{"compound": "(100) orthorhombic Zn3S2Se surface", "space_group": "Imm2", "system": "7.7 Å film", "method": "PBEsol", "E_vac − E_CBM [eV]": 3.7}
{"compound": "(100) rutile GeO2 surface", "space_group": "P42/mnm", "system": "4.4 Å film", "method": "PBE+D3", "E_vac − E_CBM [eV]": 5.9}
{"compound": "(010) monoclinic BiSb3Se3Te3 surface", "space_group": "Cm", "system": "8.3 Å film", "method": "r2SCAN", "E_vac − E_CBM [eV]": 4.0}
{"compound": "tetragonal lead tin oxide (PbSnO2)", "space_group": "P4mm", "system": "free-standing 2D crystal, 2 layers", "method": "r2SCAN", "remark": "doubtful", "E_vac − E_CBM [eV]": 1.5}
{"compound": "BP", "system": "(110) thin film, about 8 Å thick", "method": "HSE06@PBE", "E_vac − E_CBM [eV]": 4.8}
{"compound": "(11-20) trigonal ordered Cd0.5Hg0.5Se surface", "space_group": "P3m1", "system": "8.7 Å film", "method": "PBEsol", "E_vac − E_CBM [eV]": 4.5}
{"compound": "tetragonal sodium lanthanum oxide (NaLaO2)", "space_group": "I41/amd", "system": "(110) slab, 10.2 Å film", "method": "PBE+rVV10L", "E_vac − E_CBM [eV]": 1.8}
{"compound": "ZrNCl", "space_group": "R-3m", "system": "sheet, 2 layers", "method": "LDA", "E_vac − E_CBM [eV]": 5.0}